Crystal & System & Method & Remark & Result \\
\hline
cleavage of one Al–F bond in adsorbed Al(N(CH$_{3}$)$_{2}$)F$_{2}$ to give adsorbed Al(N(CH$_{3}$)$_{2}$)F and F on Al-terminated Ni$_{2}$Al$_{3}$(10-11) & - & harmonic transition-state theory on optB88-vdW//rev-vdW-DF2 & the same calculation in rev-vdW-DF2 missed its lab check on barriers & log10(k$_{1}$/s⁻¹), forward step, T = 200 °C 7.2; log10(k$_{1}$/s⁻¹), forward step, T = 300 °C 8.3; log10(k$_{1}$/s⁻¹), forward step, T = 400 °C 9.0; log10(k$_{rev}$/s⁻¹) at 300 °C, per site at unit coverages 11.2; log10 of the reaction probability per incident gas molecule at 300 °C 0.0 \\
initially bare Ir(100), after adsorbing 13.6 S per nm² & 1.18 nm² cell & r2SCAN+rVV10 & a rebuilt layer, which a real surface needn't reach & mean QTAIM (Bader) atomic charge of added S bonded to 3 Ir -0.28 e; average S–Ir distance for added S with 3 bonded Ir neighbours 2.327 Å \\
bare β-Ga2O3(010) & ordered monolayer of the amine C4H11N (R-NH2 → RNH2*, R = butyl), 4.37 molecules per nm², 3 per cell & optB88-vdW on rev-vdW-DF2 geometries & this kind of calculation missed its lab check; such changes were mostly too negative; includes a rearrangement of the surface & work function shift ΔΦ on coating (vacuum-level step, excluding band bending) -2.45 eV \\
GaN(10-10) fully covered with Ga-NH$_{2}$ and N-H groups (one NH$_{2}$ per top Ga, one H per top N) & Cl atom (no bond to the surface; accepting 5 H bonds from N) of reacted HCl (split into Cl (with no bond to the surface) and H (on N)), surface concentration Γ = 1.01 nm⁻² & PBEsol ΔSCF on r2SCAN+rVV10 geometries & its lab check passed, but had no case like this; other products may be lower & Cl 2p3/2 BE (vs. E$_{vac}$ of the adsorbate-free surface, one-point calibration to experiment) 201.48 eV \\